## ordered Rb0.5K0.5CuO2 in #38, +1.6% biaxial strain in the (001) plane
MACE-MPA-0+D3(BJ) (machine-learned potential) results
remark: doubtful: it relaxed to a cell whose proportions differ from the given one's by over 8%
energy relative to the unstrained cell: 2.646 meV/atom
mean in-plane stress, positive in tension: 1.450 GPa

## C3Si5 in #8, -1.6% biaxial strain in the (001) plane
Tersoff (force field) results
energy relative to the unstrained cell: 6.107 meV/atom
mean in-plane stress, positive in tension: -5.101 GPa

## C4CrTaTi2 in #65, +2% uniaxial strain along [001], other dimensions held
MACE-MPA-0 (machine-learned potential) results
energy relative to the unstrained cell: 6.289 meV/atom
uniaxial stress, positive in tension: 9.964 GPa

## ZnTe in F-43m, -3% biaxial strain in the (110) plane
DFT-LDA results
energy relative to the unstrained cell: 16.68 meV/atom
mean in-plane stress, positive in tension: -3.279 GPa

## zinc-blende AsIn in #216, -2% biaxial strain in the (001) plane
PBE+D3 results
energy relative to the unstrained cell: 5.164 meV/atom
mean in-plane stress, positive in tension: -1.463 GPa

## SnCSi6 in P-42m, +2.25% uniaxial strain along [001], other dimensions held
rSCAN results
energy relative to the unstrained cell: 4.371 meV/atom
uniaxial stress, positive in tension: 3.412 GPa

## bridgmanite (MgO3Si), +1.5% uniaxial strain along [100], other dimensions held
PET-MAD-S 1.6 (machine-learned potential) results
energy relative to the unstrained cell: 2.941 meV/atom
uniaxial stress, positive in tension: 7.569 GPa

## Ni4GeSi in Pmc21, -2.4% biaxial strain in the (100) plane
PET-OMat-S (machine-learned potential) results
energy relative to the unstrained cell: 10.38 meV/atom
mean in-plane stress, positive in tension: -6.357 GPa

## α-quartz O2Si in #154, -2.4% biaxial strain in the (0001) plane
non-SCC DFTB (tight binding) results
energy relative to the unstrained cell: 3.525 meV/atom
mean in-plane stress, positive in tension: -2.026 GPa

## tetragonal BaO3Ti in #99, -1.2% biaxial strain in the (110) plane
rigid-ion Morse (force field) results
remark: doubtful
energy relative to the unstrained cell: 4.090 meV/atom
mean in-plane stress, positive in tension: -4.344 GPa

## ordered Hf0.25Zr0.75O2 in #38, +1% biaxial strain in the (010) plane, other dimensions held
GGA-PBEsol results
energy relative to the unstrained cell: 2.307 meV/atom
mean in-plane stress, positive in tension: 3.842 GPa

## Al2TaNbO8 in Cm, -1.5% uniaxial strain along [010]
SevenNet-l3i5 (machine-learned potential) results
energy relative to the unstrained cell: 2.118 meV/atom
uniaxial stress, positive in tension: -3.715 GPa

## O3Pb2 in #63, +2% uniaxial strain along [100]
PBE+D3 results
energy relative to the unstrained cell: 3.474 meV/atom
uniaxial stress, positive in tension: 3.398 GPa

## Mn3Sn2V3 in #38, +0.8% biaxial strain in the (001) plane
SevenNet-l3i5 (machine-learned potential) results
energy relative to the unstrained cell: 1.056 meV/atom
mean in-plane stress, positive in tension: 1.454 GPa

## LuNbO8Si2 in #119, +1.5% biaxial strain in the (001) plane
SevenNet-l3i5+D3(BJ) (machine-learned potential) results
energy relative to the unstrained cell: 5.785 meV/atom
mean in-plane stress, positive in tension: 5.465 GPa

## ordered Sn0.2Si0.3Ge0.5 in #44, +1.5% uniaxial strain along [010]
GFN1-xTB (tight binding) results
energy relative to the unstrained cell: 1.524 meV/atom
uniaxial stress, positive in tension: 1.303 GPa